crystal  space group  theory  formation enthalpy [eV per atom]
Cu2NiAl  Fm-3m  r²SCAN+rVV10  -0.21